tetragonal MgInAlTe₄ in #82, under uniaxial strain of +2% in the [100] direction by GGA-PBEsol → cell volume per atom 33.1 A^3/atom